Simulation summary

According to DFT (LDA), GaSbSeTe2 (space group C2/m, monoclinic) has a density of electronic states g(E) within roughly 0.2 eV on either side of the Fermi level of 0.097 states/eV per atom.
According to DFT (r2SCAN), ordered PdGe0.2Si0.8 (space group P4/mmm, tetragonal) has a volumetric mass density of 8.201 g/cc, a mean nearest-neighbour distance of 2.594 angstrom, a lattice parameter a of 2.979 angstrom, a unit cell dimension c of 16.36 angstrom and an average distance from the Pd site to the atoms in its nearest-neighbour shell of 2.791 angstrom.
According to DFT (PBEsol), WSb2 (space group I4/mcm, tetragonal) has an atomic volume of 20.6 Å^3/atom.
According to PET-OMat-S (machine-learned potential), YTiB4 (space group P6/mmm, hexagonal) has a single-crystal elastic constant C44 of 205.4 GPa, a Voigt-Reuss-Hill Poisson ratio ν_VRH of 0.111, an aggregate compressional wave velocity VP of 9.668 km/s, a transverse elastic wave velocity in the polycrystal of 6.394 km/s and a Debye temperature ΘD from the average sound velocity of 961.3 K.
At the hybrid DFT (HSE06) level, CaSnTe2 (space group P4/mmm, tetragonal) (remark: doubtful: it includes the strain energy of another functional's geometry) shows an enthalpy of mixing ΔH_mix from the Fm-3m end members SnTe and CaTe of -29.52 meV/atom.
According to PET-OMat-S (machine-learned potential), BaMgAuGa2 (space group Imm2, orthorhombic) has a Voigt–Reuss–Hill shear modulus of 18.96 GPa, a Young's modulus (Voigt–Reuss–Hill average) of 50.08 GPa, a Voigt-Reuss-Hill Poisson ratio ν_VRH of 0.321, an aggregate compressional wave velocity VP of 3.254 km/s, a transverse elastic wave velocity in the polycrystal of 1.673 km/s and a Debye temperature ΘD from the average sound velocity of 192.3 K.
According to DFT (r2SCAN), GaAl3N3As (space group P3m1, trigonal) (-2.4% biaxial strain in the (0001) plane) (remark: doubtful: the k-mesh, or the interpolation on it, may be too coarse) has an average of the two in-plane principal stresses (tension taken as positive) of -4.154 GPa.
According to hybrid DFT (HSE06), InGa2AlAs4 (space group Amm2, orthorhombic) has an atomic volume of 24.3 Å^3/atom.
According to DD-r²SCANH, Zn4SSeTe2 (space group Cm, monoclinic) (-1.5% uniaxial strain along [010]) has a calculated band gap Eg of 1.58 eV.
At the hybrid DFT (HSE06) level, CaSr2As2 (space group P-3m1) shows a calculated minimum direct band gap of 1.223 eV.
At the SCAN+rVV10 level, Sr2IrPtN2 (space group Pmmm, orthorhombic) shows an atomic volume of 18.3 Å^3/atom.
At the PBEsol+DMFT level, HfNbCN (space group P4/mmm, tetragonal) shows a calculated band gap Eg of 0.00 eV.
According to r²SCAN+D4, AgBa2TlI6 (space group R3, rhombohedral) (remark: doubtful) has an electron band mass of 0.82 m₀.
At the hybrid DFT (HSE06) level, Ga2Se2Te (space group Immm, orthorhombic) shows a calculated band gap Eg of 0.00 eV.
At the DFT (r2SCAN) level, B3PAsSb (space group P3m1, trigonal) (remark: without LO-TO splitting) shows a highest optical phonon frequency at Γ of 780 cm⁻¹.
At the PET-OMat-S (machine-learned potential) level, VMn3Ge2C2 (space group P3m1, trigonal) shows a formation energy from the elements of -0.22 eV/atom.
At the DFT (LDA) level, ordered In0.5Ga0.5Bi (space group P3m1, trigonal) shows a density of electronic states g(E) within roughly 0.2 eV on either side of the Fermi level of 0.080 states/eV per atom.
According to hybrid DFT (HSE06), CaMn2NP (space group Cmcm) has a maximum site-projected spin moment of 2.841 μB.
At the DFT (r2SCAN) level, TiTa2Sb (space group Ama2) shows a formation energy from the elements of -0.24 eV/atom.
At the DFT (PBEsol) level, RuPtGaGe (space group F-43m, cubic) shows a lowest q = 0 optical phonon frequency ν_opt (minus sign if imaginary) of 122.0 cm⁻¹.
At the DFT (r2SCAN) level, Hg4SSe2Te (space group Amm2, orthorhombic) shows an atomic volume of 30.1 Å^3/atom.
According to MS1, ordered ZnS0.4Te0.6 (space group Imm2, orthorhombic) has a directionally averaged hole effective mass (harmonic mean) of 0.361 m₀.
According to HISS, Ba3SrGa4Si4 (space group P-6m2, hexagonal) (-2.25% uniaxial strain along [0001]) has an atomic volume of 25.5 Å^3/atom.
At the HISS+SOC level, Cd3In2GaP3Se3 (space group Cm, monoclinic) shows a calculated band gap Eg of 1.80 eV.
According to DFT (r2SCAN), BaAg2SiSe4 (space group I-42m, tetragonal) has a directionally averaged hole effective mass (harmonic mean) of 0.436 m₀.
At the rVV10 level, SiSSe (space group C2/m, monoclinic) (-1.5% biaxial strain in the (001) plane) shows an E_strain of 2.710 meV/atom and an average of the two in-plane principal stresses (tension taken as positive) of -1.138 GPa.
At the hybrid DFT (HSE06) level, Pt6Cd3Ag (space group Pm, monoclinic) shows a density of electronic states g(E) within roughly 0.4 eV on either side of the Fermi level of 0.407 states/eV per atom and an enthalpy of mixing ΔH_mix from the R-3m end members Pt3Ag2 and Pt3Cd2 of -15.24 meV/atom.
According to DFT (PBEsol), Ba2Ca2Ag4AsP3 (space group Cm, monoclinic) has a calculated band gap Eg of 0.00 eV.
At the DFT (PBEsol) level, Ti2ZnSn (space group C2/m, monoclinic) shows an atomic volume of 16.6 Å^3/atom.
At the DFT (PBEsol) level, In2Al3As3P2 (space group R3m, rhombohedral) (+1% biaxial strain in the (0001) plane, other dimensions held) (remark: doubtful) shows a static k value of 12.9.
At the PET-OMat-S+D3(BJ) (machine-learned potential) level, Cu2MgSiSe2Te2 (space group Fmm2, orthorhombic) shows a formation energy from the elements of -0.33 eV/atom.
According to DFT (r2SCAN), SrCaPt3Zn (space group R3m, rhombohedral) (at 5 GPa) has a density of electronic states g(E) within roughly 0.2 eV on either side of the Fermi level of 0.262 states/eV per atom.